Computed values

Q: What does HSE06 give for a Sn substitutional on Sb (site 1 of 4) in orthorhombic In2Al5Sb7 (Imm2, #44) (1 out of 14) (remark: doubtful: the cell isn't fully relaxed)?
A: The computed largest gap near EF is 0.778 eV and the computed HOMO-LUMO energy gap ΔEHL is 0.000 eV.

Q: What does r²SCAN give for monoclinic La6PdPt3Ge4 (C2, #5)?
A: The average DOS within approximately ±0.4 eV of the Fermi level is 0.721 states/eV per atom and the E_mix (ref. La3Pd2Ge2 and La3Pt2Ge2, both Immm) is -0.046 meV/atom.

Task: estimate the r²SCAN result for an Au substitutional on Cd in α-CdP2 (1 out of 8).
Answer: energy of substitution 1.03 eV

Task: estimate the MS1 result for the (110) facet of tetragonal Ti2Pd2InBi (I-42d, #122) (8.8 Å slab) (remark: doubtful: it includes the strain energy of another functional's geometry).
Answer: γ_surf 1.53 J/m²

Task: estimate the GGA-PBEsol result for a Cu substitutional on Pt (site 2 of 4) in tetragonal Zr2NbPt9 (P4/mmm, #123) (1 out of 18).
Answer: energy of substitution 1.50 eV

Task: estimate the OFR2 result for the (101) facet of tetragonal SrRu2Ge2 (I4/mmm, #139) (11.9 Å slab).
Answer: computed band-gap energy 0.00 eV

Q: What does LDA give for cubic perovskite BaRuO3 (Pm-3m) (remark: doubtful: it includes the strain energy of another functional's geometry)?
A: The formation enthalpy is -2.11 eV per atom.

Q: What does HSE06 give for a Cu substitutional on Zn in monoclinic ordered Rb2Cd0.5Zn0.5Sn (C2/m, #12) (1 out of 4) (remark: doubtful: it includes the strain energy of another functional's geometry)?
A: The energy of substitution is 0.89 eV.

Q: What does HSE06 give for orthorhombic NbPtGe (Pnma, #62) (remark: doubtful: it includes the strain energy of another functional's geometry)?
A: The formation enthalpy is -0.69 eV per atom.

Q: What does MS0 give for the (110) surface of ZrGeO4 (I41/amd) (11.9 Å film)?
A: The IP is 8.00 eV.

Q: What does AM05 give for Ge substituting for Al in Hf2Cr3Al (R-3m) (1 in 4) (remark: doubtful: it includes the strain energy of another functional's geometry)?
A: The energy of substitution is -0.82 eV.

Q: What does r2SCAN+SOC give for Hf2InN (R3m) (remark: doubtful: it includes the strain energy of another functional's geometry)?
A: The formation enthalpy is -1.12 eV per atom.

Q: What does PBEsol+DMFT give for a sheet of tetragonal Ni5GaSe2 (I4/mmm, #139) (2-layer slab)?
A: The largest local d moment surviving at long times in the paramagnet is 0.087 μB, the largest instantaneous d-shell magnetic moment is 1.028 μB and the QP mass enhancement is 1.411.

Q: What does r2SCAN+rVV10 give for monoclinic ordered InGaS1.5Se1.5 (Cm, #8)?
A: The computed largest gap near EF is 0.545 eV and the computed HOMO-LUMO energy gap ΔEHL is 0.545 eV.

Q: What does r²SCAN give for Ti3MoIr2 (Cmmm)?
A: The formation enthalpy is -0.83 eV per atom.

Q: What does rVV10 give for a Sn substitutional on Al in trigonal Co2AlSi2 (P-3m1, #164) (1 out of 9)?
A: The average DOS within approximately ±0.4 eV of the Fermi level is 0.328 states/eV per atom.

Task: estimate the r2SCAN+rVV10 result for a Ni substitutional on Cr in monoclinic Cr2Si2O7 (C2/m, #12) (1 out of 6) (remark: not the ground state).
Answer: computed largest gap near EF 2.175 eV and computed HOMO-LUMO energy gap ΔEHL 0.000 eV

Task: estimate the HSE06 result for the (11-20) surface of SrRhF6 (R-3m) (10.8 Å film).
Answer: IP 9.23 eV

Q: What does GGA-PBEsol give for the (11-20) facet of trigonal ordered Hf0.5Zr0.25Ti0.25N (P3m1, #156) (4.6 Å slab)?
A: The average DOS within approximately ±0.2 eV of the Fermi level is 0.654 states/eV per atom.

Task: estimate the HSE06 result for the (110) facet of tetragonal LaPdSi (I41md, #109) (12.0 Å slab).
Answer: computed band-gap energy 0.00 eV

Task: estimate the HSE06 result for a neutral C interstitial in rhombohedral CaAuAl4Ge2 (R-3m, #166) (periodic cell with 32 atoms).
Answer: average DOS within approximately ±0.4 eV of the Fermi level 0.193 states/eV per atom

Q: What does mBEEF give for the (100) surface of In2AsSb (P4/nmm) (8.5 Å film)?
A: The work function is 4.71 eV.

Q: What does r²SCAN give for orthorhombic Ti2Co3NiAl10 (Amm2, #38)?
A: The average nearest-neighbor distance around Co (CN = 12) is 2.553 Å.

Q: What does vdW-DF-cx give for a Cd substitutional on Ca in rhombohedral CaPtAl2 (R3m, #160) (1 out of 8) (remark: doubtful)?
A: The average DOS within approximately ±0.4 eV of the Fermi level is 0.377 states/eV per atom.

Task: estimate the PET-OMat-S (machine-learned potential) result for the (100) facet of tetragonal Nb5W2 (I4/mmm, #139) (6.4 Å slab).
Answer: γ_surf 2.73 J/m²

Task: estimate the GGA-PBEsol result for the (101) facet of tetragonal ordered Ta0.2Nb0.8Mn (P4/mmm, #123) (11.9 Å slab).
Answer: work function 3.94 eV

Q: What does HSE06 give for a neutral vacant Pd site in tetragonal Pt9Pd2Sb (P4/mmm, #123) (supercell size: 24 atoms, reference: pure elements) (remark: doubtful: it includes the strain energy of another functional's geometry)?
A: The defect formation energy is 0.88 eV.

Q: What does optB88-vdW give for the (100) facet of monoclinic K2CdCl4 (C2/m, #12) (17.2 Å slab)?
A: The IP is 6.29 eV.

Task: estimate the AM05 result for the (100) facet of orthorhombic CsNaPtAs2 (Cmcm, #63) (6.8 Å slab).
Answer: IP 1.11 eV

Q: What does HSE06 give for triclinic CuGa2S3Br (P1, #1)?
A: The computed band-gap energy is 2.23 eV.

Q: What does r²SCAN give for neutral Ge on the Cu site (next to 12 Cu) in cubic Cu7Ge (Fm-3m, #225) (periodic cell with 32 atoms)?
A: The average outward movement of the atoms coordinating the defect site is 0.018 Å and the largest displacement of a host atom is 0.018 Å.

Q: What does rVV10 give for a sheet of Zr2Se3Te (Cc) (1 layer)?
A: The formation enthalpy is -1.09 eV per atom.